First-principles data

formula	space group	theory	result
cadmium oxide (CdO)	No. 223	TASK	median optical excitation energy 7.423 eV
cobalt sulfarsenide (CoAsS)	No. 198	PBEsol	median optical excitation energy 2.679 eV
Na₃LiTi₄Ir₄Sn₄	No. 215	HSE06	median optical excitation energy 3.985 eV; alloy formation enthalpy from the F4̄3m parent compounds LiTiIrSn and NaTiIrSn 6.130 meV atom⁻¹
In2AlPAs2	Pm	PBEsol	median optical excitation energy 3.803 eV
RhPS	No. 198	AM05	median optical excitation energy 3.348 eV
LiAgAl2Sn2Se8	Imm2	Hartree-Fock	median optical excitation energy 11.57 eV
Hf₂TiS₃Se₃	No. 146	CAM-B3LYP	median optical excitation energy 7.276 eV
FeOsIn₆	No. 31	PBEsol	median optical excitation energy 2.242 eV; alloy formation enthalpy from the P42/mnm parent compounds OsIn₃ and FeIn₃ 2.707 meV atom⁻¹
Sr₂Ga₂TaNbO₁₀	No. 2	HSE06	median optical excitation energy 10.48 eV; alloy formation enthalpy from the C2/c parent compounds SrGaTaO₅ and SrGaNbO₅ 0.104 meV atom⁻¹
Ra₂NaAg₃Si₂S₈	No. 3	HSE12s	median optical excitation energy 7.333 eV
InAlO₃	No. 36	HSE06+D3(BJ)	median optical excitation energy 11.69 eV
KAlSeS	No. 5	MN12-SX	median optical excitation energy 7.234 eV
Na2TiF6	P-31m	PBEsol	median optical excitation energy 8.959 eV
Bi₃SbO₂S₄	No. 8	PBEsol	median optical excitation energy 3.457 eV; alloy formation enthalpy from the Cmc21 parent compounds Bi₂OS₂ and Sb₂OS₂ -3.66 meV atom⁻¹
ZrTi₃O₈	No. 6	PBEsol	median optical excitation energy 6.218 eV; alloy formation enthalpy from the Pnma parent compounds TiO₂ and ZrO₂ 27.25 meV atom⁻¹
TiTeSe₄O₁₂	No. 2	mBEEF	median optical excitation energy 6.284 eV